First-principles data

[DFT (r2SCAN)] Ti3Sn (Cmcm): formation energy = -0.34 eV per atom
[derived from r²SCAN, and from the RPA on the lowest face (on RPBE's orbitals, with r²SCAN's relaxation)] rock-salt lead polonide: Griffith toughness by the RPA = 0.203 MPa √m